Computed values

| Crystal | Space group | Case | Method | Remark | Result |
|---|---|---|---|---|---|
| diamond cubic Si | Fd-3m | Au migration by the interstitial mechanism, path: the lowest for long-range travel, charge +1 | HSE06 | the same calculation in r2SCAN missed its lab check | lowest principal value of the saddle's elastic dipole less the ground state's orientation average (positive if it expands the crystal) -2.9 eV; middle principal value of the saddle's elastic dipole less the ground state's orientation average (positive if it expands the crystal) -1.7 eV; highest principal value of the saddle's elastic dipole less the ground state's orientation average (positive if it expands the crystal) -1.7 eV |
| the gas-phase dissociative ionization e⁻ + MoCp(allyl)(CO) → Mo(allyl)(CO)⁺ + Cp + 2 e⁻ | - | - | B2GP-PLYP-D3(BJ)//ωB97X-D3(BJ) | not checked against measurements; a ground state's spin is unsure | thermochemical threshold energy at 0 K 11.50 eV |
| the reaction POF3* → PF3* + O* on Rh(111) | - | - | rev-vdW-DF2 | this method missed its lab check | activation barrier from the adsorbed reactant 0.11 eV; energy of the transition state relative to the gas-phase reactant -0.38 eV |
| aqueous conversion of [Al(C6H13NO4)(OH)(H2O)4]²⁺ (octahedral, singlet, ligand bound by 1 carboxyl O, protonated at alcohol O ×2 and amine N) to [Al(C6H12NO4)(H2O)3]²⁺ (octahedral, singlet, ligand bound by 1 alcohol OH, 1 amine N and 1 carboxyl O, protonated at alcohol O and coordinated alcohol O) | - | balanced by liquid water; ligand, in any protonation state: bicinate | ωB97M-V/SMD//B3LYP-D4 with no outer waters | not checked against measurements | standard Gibbs energy change at 25 °C -0.6 kJ/mol |
| H2O adsorbed on fluorinated anatase TiO2(001), with 4.7 terminal F per nm² | - | intact molecule, surface coverage 0.78 nm^-2 | r2SCAN+rVV10 | the real surface's reconstruction is left out | shortest bond from adsorbate O to surface Ti 2.13 Å; shortest hydrogen bond (O-H···F, from the adsorbate's H to the acceptor) 1.97 Å; largest change in O-H bond length on adsorption 0.018 Å |
| WO2F* → WOF* + O* on W(110) | - | - | optB88-vdW//rev-vdW-DF2 | the same calculation in rev-vdW-DF2 missed its lab check | activation barrier from the adsorbed reactant 0.08 eV |
| monoclinic (P21/c) HfO2 with Cd on 6.25% of the cation sites and compensating vacancies on 3.12% of the O sites | - | stress-free, one quasi-random Hf30Cd2O62 cell | LDA | not checked against measurements | mean optical permittivity 4.92 |
| HfO2, tetragonal, S.G. P42/nmc, cation sites 6.25% Sc and 6.25% Nb | - | zero stress, one Hf28Sc2Nb2O64 special quasirandom structure (SQS) | HSE06 on r2SCAN+rVV10 geometries | the same calculation in r2SCAN+rVV10 missed its lab check | energy relative to the polar Pca21 phase 61.7 meV per formula unit |